Simulation summary

compound; space group; method; heat of formation [eV atom⁻¹]
Zn5S2Te3; I-4m2; r2SCAN+rVV10; -0.68
Sn3InAu6; Cmc2_1; r2SCAN; -0.06